Calculated properties

When ordered RuSe0.5S1.5 (space group P21, No. 4) is calculated with r²SCAN+rVV10, the atomic volume is 15.5 Å3/atom.